MgTiF6 (space group #148) by r2SCAN+U+rVV10 → minimum CB to CB+1 separation ΔE_min around the CBM 0.00 eV, lightest principal electron mass 42.87 m_0, m*_e along the heaviest axis 43.21 m_0, energy separation between the CBM and the opposite-spin conduction band edge 0.00 eV, splitting between the lowest and next conduction bands at the conduction band minimum 0.05 eV, minimum splitting between the top two valence bands near the VBM 0.00 eV